{"formula": "In_i point defect near the interface of a-HfO2 on a-InGaZn4O7", "case": "2.7 Å into the amorphous HfO2 from interface 1, bonded to 5 O at charge +3, bonded to 2 Hf + 3 O at charge +1", "xc": "r2SCAN meta-GGA", "remark": "one site in one model; shallow levels aren't counted", "most stable charge state over the full EF range of the a-InGaZn4O7 bandgap [e]": 3}
{"formula": "substitutional Sn on an Zn site near the amorphous Al2O3/amorphous InGaZn4O7 interface", "case": "7.0 Å into the amorphous InGaZn4O7 from interface 2, at a site bonded to 4 O", "xc": "r2SCAN meta-GGA", "remark": "one site in one model; shallow levels aren't counted", "most stable charge state over the full EF range of the a-InGaZn4O7 bandgap [e]": 2}